diamond cubic Si in No. 227, interstitial carbon atom complexed with an interstitial carbon atom, charge -1, spin 1/2, about Cs symmetry, nucleus: Si with 4 Si at 2.31 to 2.36 Å, 3.35 Å from the atom with the most spin, mean of 2 alike / hybrid DFT (HSE06) (remark: the isotropic part lacks core polarization) / ²⁹Si A-tensor principal component of least magnitude -47.8 MHz / median-magnitude eigenvalue of A(²⁹Si) -48.3 MHz / largest-magnitude principal component of A(²⁹Si) -60.9 MHz
β-Si$_3$N$_4$ in No. 176, nitrogen vacancy, charge -2, spin 1/2, on the N site with 3 Si at a mean 1.74 Å, about Cs symmetry, nucleus: Si with 3 N at 1.79 to 1.82 Å and 1 Si at 2.47 Å, 2.47 Å from the atom with the most spin, mean of 2 alike / hybrid DFT (HSE06) (remark: the isotropic part lacks core polarization) / ²⁹Si A-tensor principal component of least magnitude -63.4 MHz / median-magnitude eigenvalue of A(²⁹Si) -69.7 MHz / largest-magnitude principal component of A(²⁹Si) -114 MHz
4H-SiC, carbon vacancy complexed with oxygen at the carbon position, 4H polytype, charge -1, spin 1/2, on the hexagonal site of C and the quasi-cubic site of C, about Cs symmetry, nucleus: Si with 3 C at 1.89 to 1.94 Å and 1 Si at 2.30 Å, 2.3 Å from the atom with the most spin / hybrid DFT (HSE06) (remark: the isotropic part lacks core polarization) / ²⁹Si A-tensor principal component of least magnitude 21.8 MHz / median-magnitude eigenvalue of A(²⁹Si) 24.6 MHz / largest-magnitude principal component of A(²⁹Si) 28.4 MHz